r2SCAN+U shifted to the HSE06 gap run on Zn2Fe3VO8 (C2/m) finished: onset of direct absorption at 10 per μm = 2.46 eV, direct absorption at 589 nm = 2.3 per μm
r2SCAN+rVV10 shifted to the HSE06 gap run on CHAgO2 (Pccn) finished: onset of direct absorption at 10 per μm = 5.63 eV
r2SCAN+rVV10 shifted to the HSE06 gap run on Rb2PuI4Cl2 (P-1) finished: onset of direct absorption at 10 per μm = 2.58 eV
r2SCAN shifted to the HSE06 gap + spin-orbit coupling run on K2UOSe3 (Immm) finished: onset of direct absorption at 10 per μm = 1.82 eV